Simulation summary

crystal, space group, method, shear modulus [GPa], Young's modulus [GPa], Poisson ratio, density [g/cm³], hydrostatic bulk modulus [GPa], universal anisotropy index
Mn6FeCo5, Immm, r2SCAN, 105, 261, 0.25, 7.94, 171, 0.33
CaPdCu4, F-43m, r2SCAN, 46.3, 122, 0.32, 7.70, 113, 0.05
HfNbCAs, P-3m1, r2SCAN, 133, 326, 0.23, 9.91, 198, 0.26
Ca2Ir2GaSi, P4mm, r2SCAN, 52.5, 128, 0.22, 7.64, 69.8, 0.96